Computed values

TM predicts that Sb<sub>As</sub> (site 5 of 5) in monoclinic In<sub>5</sub>Al<sub>3</sub>P<sub>3</sub>As<sub>5</sub> [Pm] (1 out of 10) (remark: doubtful: it includes the strain energy of another functional's geometry) has a substitution energy E<sub>sub</sub> of 0.71 eV.

PBEsol predicts that Cl<sub>S</sub> (next to 2 Cd and 2 Mg) in tetragonal MgCd<sub>3</sub>S<sub>4</sub> [P-4m2] (1 out of 16) has a substitution energy E<sub>sub</sub> of 0.60 eV.

N12 gives In<sub>Ge</sub> (site 1 of 2) in orthorhombic germanium disulphide [Fdd2] (1 out of 12) (remark: doubtful: it includes the strain energy of another functional's geometry) a substitution energy E<sub>sub</sub> of 1.43 eV.

PBEsol predicts that Fe<sub>Rh</sub> in tetragonal VRh<sub>2</sub>Ga [I4/mmm] (1 out of 16) has a substitution energy E<sub>sub</sub> of 0.66 eV.

PBEsol predicts that As<sub>O</sub> in rhombohedral MgLa<sub>2</sub>GeO<sub>6</sub> [R-3] (1 out of 18) has a substitution energy E<sub>sub</sub> of 7.51 eV.

PBEsol gives Ag substituting for Pt (next to 12 Pt) in MgPt7 [Fm-3m] (1 in 28) a substitution energy E<sub>sub</sub> of 0.60 eV.

r2SCAN gives Ni<sub>Fe</sub> (8-fold site) in hexagonal Fe<sub>5</sub>Ge<sub>3</sub> [P6<sub>3</sub>/mcm] (1 out of 20) a substitution energy E<sub>sub</sub> of -0.26 eV.

PBEsol predicts that Bi<sub>Ti</sub> (next to 3 C and 1 N) in monoclinic Ti<sub>8</sub>C<sub>3</sub>N<sub>2</sub> [C2/m] (1 out of 16) has a substitution energy E<sub>sub</sub> of 5.81 eV.

HSE06 gives In substituting for V in Hf2VTe6 [P-1] (1 in 4) (remark: doubtful: it includes the strain energy of another functional's geometry) a substitution energy E<sub>sub</sub> of 1.70 eV.

PET-OMat-S (machine-learned potential) gives Mo<sub>Mn</sub> in tetragonal MnFe<sub>2</sub>Cd [P4/mmm] (1 out of 8) a substitution energy E<sub>sub</sub> of 0.56 eV.

PBEsol predicts that Ni<sub>Cu</sub> in trigonal Sr<sub>3</sub>Cu<sub>2</sub>Zn<sub>2</sub>As<sub>4</sub> [P-3m1] (1 out of 6) has a substitution energy E<sub>sub</sub> of 0.06 eV.

PET-OMat-S (machine-learned potential) predicts that Ru<sub>Rh</sub> (next to 12 Rh) in tetragonal Rh<sub>3</sub>Pd [P4/mmm] (1 out of 24) has a substitution energy E<sub>sub</sub> of -0.13 eV.

PBEsol predicts that In<sub>Al</sub> in orthorhombic Ni<sub>4</sub>AlGe [Pmc2<sub>1</sub>] (1 out of 4) has a substitution energy E<sub>sub</sub> of 1.61 eV.

LDA predicts that As<sub>Sc</sub> in scandium orthoaluminate perovskite (1 out of 8) (remark: doubtful: it includes the strain energy of another functional's geometry) has a substitution energy E<sub>sub</sub> of 7.49 eV.

PBEsol+D3(BJ) predicts that Cd<sub>In</sub> (site 1 of 4) in triclinic In<sub>4</sub>Ga<sub>4</sub>Se<sub>7</sub>Te [P1] (1 out of 8) (remark: doubtful: it includes the strain energy of another functional's geometry) has a substitution energy E<sub>sub</sub> of 0.68 eV.

HSE06 predicts that a K-for-Rb substitution in vacancy-ordered double perovskite Cl₆PtRb₂ (site fraction 1/8) (remark: doubtful: it includes the strain energy of another functional's geometry) has a substitution energy E<sub>sub</sub> of 0.13 eV.

PBEsol gives Ti<sub>Pu</sub> in cubic Laves phase PuPt<sub>2</sub> (1 out of 8) a substitution energy E<sub>sub</sub> of 1.40 eV.

HSE06 predicts that Li substituting for Cu in CuSiO3 [Pmma] (1 in 8) (remark: not the ground state; doubtful: it includes the strain energy of another functional's geometry) has a substitution energy E<sub>sub</sub> of -0.36 eV.

r2SCAN predicts that In substituting for Mg in Mg3Pd2AuGa3 [P-62m] (1 in 9) has a substitution energy E<sub>sub</sub> of 0.51 eV.

AM05 gives Ni<sub>Pt</sub> in tetragonal MgPtIn<sub>4</sub> [I4/mcm] (1 out of 4) (remark: doubtful: it includes the strain energy of another functional's geometry) a substitution energy E<sub>sub</sub> of 1.21 eV.

PET-MAD-S 1.6 (machine-learned potential) gives Cl substituting for S in Sn3Ge2S2Se8 [P-3m1] (1 in 6) (remark: doubtful: it includes the strain energy of another functional's geometry) a substitution energy E<sub>sub</sub> of -0.39 eV.

r2SCAN predicts that Hg substituting for Zn in Cu2ZnSnS4 [Pmn21] (1 in 4) has a substitution energy E<sub>sub</sub> of 1.57 eV.

mBEEF predicts that Ir substituting for Ge in orthorhombic MgGeN2 [Pna21] (1 in 8) (remark: doubtful: it includes the strain energy of another functional's geometry) has a substitution energy E<sub>sub</sub> of 5.32 eV.

PBEsol+D3 gives B<sub>Ge</sub> in wurtzite-stannite CZGeS (1 out of 4) (remark: doubtful: it includes the strain energy of another functional's geometry) a substitution energy E<sub>sub</sub> of -0.10 eV.

r2SCAN+rVV10 gives Li substituting for Co in TiCoSi [P-62m] (1 in 9) (remark: doubtful: it includes the strain energy of another functional's geometry) a substitution energy E<sub>sub</sub> of 1.17 eV.

r2SCAN+SOC gives Ga substituting for Nb (12-fold site) in Nb3B2 [P4/mbm] (1 in 18) (remark: doubtful: it includes the strain energy of another functional's geometry) a substitution energy E<sub>sub</sub> of 0.76 eV.

r2SCAN predicts that Ga<sub>Zn</sub> (site 1 of 2) in tetragonal Ti<sub>12</sub>AgZn<sub>3</sub> [P4/mmm] (1 out of 6) has a substitution energy E<sub>sub</sub> of -1.05 eV.

OFR2 gives Sn<sub>Zn</sub> in zinc telluride (1 out of 16) (remark: doubtful: it includes the strain energy of another functional's geometry) a substitution energy E<sub>sub</sub> of 1.84 eV.

PBEsol gives Sc substituting for Ti (10-fold site) in Ti3Cu4 [I4/mmm] (1 in 15) a substitution energy E<sub>sub</sub> of -0.22 eV.

PBEsol gives Cd<sub>Ga</sub> (2-fold site) in monoclinic ScNiGa<sub>4</sub> [P2<sub>1</sub>/m] (1 out of 16) a substitution energy E<sub>sub</sub> of 0.62 eV.

PBEsol predicts that Al<sub>Zn</sub> in hexagonal Hf<sub>4</sub>ZnInN<sub>2</sub> [P-6m2] (1 out of 4) has a substitution energy E<sub>sub</sub> of -0.40 eV.

PBEsol gives Er<sub>Ca</sub> (6-fold site) in hexagonal Ca<sub>5</sub>Ir<sub>3</sub>O<sub>12</sub> [P-62m] (1 out of 10) (remark: doubtful) a substitution energy E<sub>sub</sub> of -1.57 eV.